DFT results

## BaPdSe (P2$_1$3, cubic), neutral Se-site vacancy, Se-rich
r2SCAN results
energy of formation: 2.84 eV

## spinel nickel orthogermanate, neutral O-site vacancy, O-rich
r2SCAN+U results
energy of formation: 4.36 eV

## Ca$_3$Zn$_2$As$_2$Se$_2$ (R-3m, rhombohedral), neutral Se-site vacancy, Se-rich
r2SCAN+rVV10 results
energy of formation: 5.17 eV

## IrOs$_2$O$_6$ (P4$_2$/mnm, tetragonal), neutral O-site vacancy, O-rich
r2SCAN results
energy of formation: 4.08 eV

## tetragonal terbium digermanate, neutral O-site vacancy, O-rich
r2SCAN results
energy of formation: 3.83 eV

## Ir2ReO6 (P42/mnm), neutral O vacancy, O-rich
r2SCAN results
energy of formation: 4.01 eV

## Ti9Ni2Ru18B8 (P4/mbm), neutral Ti vacancy, Ti-rich
r2SCAN results
energy of formation: 3.75 eV

## LuTi$_2$Ni$_4$Pd$_5$ (P4/mmm, tetragonal), neutral Ti-site vacancy, Ti-rich
r2SCAN results
energy of formation: 4.17 eV

## FeV$_3$N$_4$ (Cm, monoclinic), neutral N-site vacancy, N-rich
r2SCAN results
energy of formation: 1.48 eV

## LiNb7O12 (P21/c), neutral O vacancy, O-rich
r2SCAN results
energy of formation: 3.76 eV

## LiLaMo6Se6S2 (P1), neutral Se vacancy, Se-rich
r2SCAN+rVV10 results
energy of formation: 3.67 eV

## LuY$_2$CuO$_6$ (Cmme, orthorhombic), neutral O-site vacancy, O-rich
r2SCAN results
energy of formation: 1.53 eV

## TaPd$_2$Cu (P4/mmm, tetragonal), neutral Cu-site vacancy, Cu-rich
r2SCAN results
energy of formation: 1.05 eV

## FeNi$_2$Pt$_3$ (Cmmm, orthorhombic), neutral Fe-site vacancy, Fe-rich
r2SCAN results
energy of formation: 1.66 eV

## SrLaMgAsO$_6$ (R3, rhombohedral), neutral O-site vacancy, O-rich
r2SCAN results
energy of formation: 4.66 eV

## NiMn$_3$Mo$_2$N$_6$ (P-3m1, trigonal), neutral N-site vacancy, N-rich
r2SCAN results
energy of formation: 0.72 eV